Calculated properties

Task: estimate the DFT (PBEsol) result for an Al3CoTa2(10-10) slab (space group P6_3/mmc) (13.2 Å film).
Answer: density of states within about 0.2 eV of the Fermi level 0.631 states/eV per atom